First-principles data

DFT-PBEsol gives polar orthorhombic (Pca21) ZrO2 with La on 6.25% of the cation sites and compensating vacancies on 1.56% of the O sites ((001) film at -3% biaxial strain, one quasi-random Zr30La2O63 cell, uniform polarization reversal with oxygen crossing the cation planes, through Pbcm) (remark: not checked against measurements) a switching barrier of 96.4 meV per formula unit, an energy of the reversed state relative to the start, with the dopants left in place of 5.6 meV per formula unit and a spontaneous polarization (half the charge switched along c) of 62.9 μC/cm².

RPBE on rescaled r²SCAN geometries predicts that a substrate-free layer, 1.41 nm thick, parallel to the (100) plane of trimolybdenum silicide (space group Pm-3n) (11 atomic layers, both faces Mo/Si-terminated) (remark: not checked against measurements) has an excess energy over the bulk crystal (0 K, surplus atoms referred to diamond Si) of 0.273 eV/atom and an excess energy per nominal surface area (0 K, surplus atoms referred to diamond Si) of 2.07 J/m².

HSE06 on r²SCAN+rVV10 geometries gives Mg-W co-doped Pbcn Hf0.5Zr0.5O2 (3.12 cat.% Mg, 3.12 cat.% W) (stress-free, one quasi-random Hf15Zr15MgWO64 cell) (remark: not checked against measurements) a highest filled level relative to the polar Pca21 phase's (aligned at the anions) of -0.35 eV and a lowest empty level relative to the polar Pca21 phase's (aligned at the anions) of 0.23 eV.

r²SCAN+rVV10 gives polar orthorhombic (Pca21) HfO2 with Gd on 6.25% of the cation sites and compensating vacancies on 1.56% of the O sites ((111) film at -2% biaxial strain, one quasi-random Hf30Gd2O63 cell, uniform polarization reversal with the polar and spacer layers swapping roles) (remark: this method missed its lab check; real films switch at far lower fields) an intrinsic coercive field from the path's steepest slope (forward) of 7.8 MV/cm and an intrinsic coercive field from the path's steepest slope (backward) of 10.3 MV/cm.

DD-PBE0 on HSE06 geometries predicts that a pair made of a Si atom occupying an Al lattice site and a Si atom occupying an Al lattice site in θ-alumina (charge -1, spin 1/2, on the Al site with 4 O at a mean 1.77 Å and the Al site with 6 O at a mean 1.93 Å, about Cs symmetry, nucleus: O with 4 Al at 1.82 to 2.00 Å, 3.71 Å from the atom with the most spin, mean of 2 alike) (remark: this charge is never the stable one) has an isotropic ¹⁷O hyperfine coupling a of -31.9 MHz, an axial ¹⁷O hyperfine coupling b (A∥ = a + 2b) of -3.36 MHz, a quadrupole coupling eQVzz/h of ¹⁷O of -1.01 MHz and a net spin on the atom (in its Voronoi cell) of 0.032 electrons.

LAK with a full core hole on r²SCAN geometries gives an O atom (neighbours Ga at 1.83 Å (which has 4 O), Zn at 2.03 Å (4 O), Zn at 2.06 Å (4 O), In at 2.30 Å (6 O)) in amorphous oxide with a metal composition of In:Ga:Zn = 1:3:2 (defect-free, quenched sample 5, 1 eV broadening, energy scale calibrated to ZnO's measured peak) (remark: not checked against measurements; a learned potential made the glass) a peak cross-section of the O K-edge absorption (1st of 3 peaks) of 1.29 Mb, a peak cross-section of the O K-edge absorption (2nd of 3 peaks) of 0.52 Mb and a peak cross-section of the O K-edge absorption (3rd of 3 peaks) of 0.36 Mb.

harmonic transition-state theory on RPBE//rev-vdW-DF2 gives Cu(acac)2(ads) → Cu(acac)(ads) + acac(ads) on CH3CH(CH2)CH3-precovered θ-CuAl2(001), Al termination (1.6 CH3CH(CH2)CH3/nm²) (1.83 nm² cell, acac: acetylacetonate) (remark: the surface itself rearranges; a bond is so stretched that an adsorbate may be little more than its pieces; the layer rearranges into a lower form than its reference; an adsorbed state may be short-lived; it may split as it lands; counts from the reactant's rearranged layer; may be too fast, as any rise to the separated fragments isn't counted) a log10 of the forward rate constant in s⁻¹ (200 °C) of 12.0, a log10 of the forward rate constant in s⁻¹ (300 °C) of 12.1 and a log10 of the forward rate constant in s⁻¹ (400 °C) of 12.1.

DFT-r2SCAN gives an O atom (bonded to 2 Ga and 1 Zn at 1.78 to 2.22 Å) in amorphous In-Ga-Zn oxide (In:Ga:Zn = 1:4:1) (defect-free, quenched sample 5) (remark: such values missed their lab check; a learned potential made the glass) a quadrupole coupling C_Q of ¹⁷O of 5.15 MHz and a field-gradient asymmetry η of 0.80.

rev-vdW-DF2 predicts that a single S-for-Si substitution in the surface plane of Ti5Si3(0001) with mixed Si/Ti termination has a height of S above the clean surface's top atoms of -0.01 Å, a displacement of S from the lattice site of 0.19 Å, a distance from S to the nearest Ti of 2.41 Å, a Bader charge of S of -1.31 e and a largest displacement of a host atom of 0.47 Å.

PBEsol ΔSCF on HSE06 geometries predicts that an O atom (bonded to 2 Si at 1.67 to 1.68 Å and 1 Hf at 2.38 Å; 2.6 Å from the defect's centre; 1.5 Å into the amorphous SiO2 from the interface) at interstitial H (charge -1; 1.8 Å into the amorphous SiO2 from the interface) in a stack of a-HfO2/a-SiO2 stack (remark: atoms' shifts narrowly missed their lab check; one small model of the interface; includes this model's interface dipole) has a core-level O 1s binding-energy shift (relative to the mean line inside the amorphous HfO2 without the defect) of 1.51 eV, an initial-state part of the O 1s shift (relative to the mean line inside the amorphous HfO2 without the defect) of 0.44 eV and a final-state (screening) part of the O 1s shift (relative to the mean line inside the amorphous HfO2 without the defect) of 1.07 eV.

ωB97M-V/SMD//B3LYP-D4 with no outer waters gives the aqueous [VO(C4H4O6)(OH)(H2O)2] complex (distorted octahedral, singlet, ligand bound by 1 alcohol O and 1 carboxyl O, protonated at alcohol O and carboxyl O; ligand, in any protonation state: L-tartrate) a HOMO energy of -10.287 eV, a LUMO energy (may be a diffuse state) of -1.022 eV, a continuum solvation energy of -188.3 kJ/mol and a dipole moment of 16.91 D.

DFT-HSE06 predicts that Co on Ti's site in tetragonal SrTiO3 (space group I4/mcm) (net spin 2 μB at charge +1 and 1 μB at charge 0) (remark: the same atoms are lower as another defect; the spin is unsure; depends on the cell's size; may include a distortion of the host itself) has a mass-weighted displacement ΔQ between the charge states (+1/0) of 2.16 amu^½ Å and a largest displacement of an atom between the charge states (+1/0) of 0.16 Å.

DFT-PBEsol predicts that rocksalt SrO with 2 Sr replaced by Be in a supercell of 16 formula units (one quasi-random cell, stress-free, space group P-1, pseudocubic axes a ≤ b ≤ c) (remark: not checked against measurements) has a lattice constant a of 5.075 Å, a lattice constant b of 5.081 Å, a lattice constant c of 5.094 Å, a volume per formula unit of 32.77 Å³ and a largest deviation of a cell angle from 90° of 2.8 degrees.

DFT-r2SCAN gives an O atom (bonded to 3 Ga; 3.60 Å from the defect) at an O vacancy holding two H (charge 0; as two H on metals; the missing O was bonded to 3 Ga; nearest metals Ga at 1.7 Å, Ga at 1.9 Å, Ga at 2.0 Å, Ga at 3.2 Å and Zn at 3.2 Å) in amorphous Ga-Zn oxide (Ga:Zn = 5:1) (remark: not checked against measurements; a learned potential made the glass; includes a lasting rearrangement of the glass; with the core hole its sign may differ) an initial-state O 1s binding-energy shift (relative to its element's mean in the defect-free film) of 0.21 eV and an initial-state O 1s binding-energy shift (relative to the same atom without the defect) of -0.51 eV.

HSE06//r²SCAN+rVV10 gives the removal of one surface atom as NH3(g) on AlN(0001), with NH2 on three in four of the top Al atoms and NH3 on the rest, after adsorbing 8.0 HCl per nm² (1.00 nm² cell) (remark: not checked against measurements; an upper bound; the polar slab has an unscreened field) a removal energy (at the easiest site found, with any ligands taken from the surface) of 1.50 eV.

PW6B95-D3(BJ)//ωB97X-D3(BJ) predicts that the gas-phase abstraction Ir(acac)3 + H → Ir(CH3C(O)CHC(CH2)O)(acac)2 + H2 (acac: acetylacetonate) (remark: the same calculation in ωB97M-V missed its lab check on activation energies) has an activation enthalpy at 298 K (from separated reactants, doublet path) of 17.9 kJ/mol.

DFT (LDA) gives polar orthorhombic (Pca21) ZrO2 with Pr on 6.25% of the cation sites and compensating vacancies on 1.56% of the O sites (stress-free, one quasi-random Zr30Pr2O63 cell, lowest unconstrained path found for polarization reversal in 32 formula units) (remark: not checked against measurements) a switching barrier of 24.3 meV per formula unit.

DFT-PBEsol gives Ni36Al54C10 (amorphous) (melt-quenched) (remark: some light atoms bonded to each other; not fully relaxed; a learned potential made the glass) a density of 4.86 g/cm³.

rev-vdW-DF2 gives CO adsorbed on the ZrAl3(110) surface, D0₂₃ structure, Al-terminated (remark: this method missed its lab check) an adsorption energy (negative if bound) of -1.08 eV and a formation energy (against CH4(g), H2O(g) and H2(g)) of 1.67 eV.

r²SCAN on HSE06 geometries predicts that an Ag substitutional in diamond (carbon) (charge -2, spin 1/2, about Cs symmetry, nucleus: C with 4 C at 1.52 to 1.55 Å, 2.32 Å from the atom with the most spin, mean of 2 alike) (remark: in a test radical the isotropic part was over 25% off the all-electron value) has an isotropic ¹³C hyperfine coupling a of 36.6 MHz and an axial ¹³C hyperfine coupling b (A∥ = a + 2b) of 3.37 MHz.

rev-vdW-DF2 gives the band of the skeletal bend at N bonded to two C and Hf (mixed with the skeletal bend at Hf bonded to three N and Si; the 3rd highest in wavenumber of 3 such; 2 modes per cell) at the reacting site after the step Si-H* + Hf(NEt2)4 → Si-Hf(NEt2)3* + HNEt2 on Si(100)-(2×1), with one H on each dimer atom (1.2 nm² cell) (remark: the product may have lower forms) a harmonic wavenumber (intensity-weighted mean) of 376 cm-1.

ωB97M-V/SMD//B3LYP-D4 predicts that the first saddle point for aqueous H2O2 cleaving the Hf-O bond of Hf(OH)2F-OHf(OH)3 (cluster model for HfO2), with the O-O bond of H2O2 unbroken (3 further explicit waters, etchant at 1 mol/L, a path on which the metal first binds the new group; at this point: Hf-O forms) has a Hf-O Wiberg bond order (bond to the leaving group) of 0.53, an intrinsic atomic orbital charge on the central Hf of 1.84 e, an intrinsic atomic orbital charge on the leaving O of -0.81 e and a Hf-O Wiberg bond order (forming bond) of 0.08.

rev-vdW-DF2 predicts that Br-precovered Mo(321) (6.3 Br per nm²) with adsorbed NH2 (1.11 nm² cell) (remark: this method missed its lab check on clean surfaces) has a formation energy (against NH3(g) and H2(g)) of -1.18 eV and a change in adsorption energy from the clean surface (positive if weaker) of 0.54 eV.

DFT-PBEsol gives site-exchange disorder in ScAl (space group Pm-3m) (long-range order parameter 0.75, where 1 is ordered and 0 random, begun with parallel moments) (remark: relaxed without spin) a density of 3.12 g/cm³ and a volume change from the perfect crystal with as many sites (uncertain by 0.5 points or more) of 1.8 %.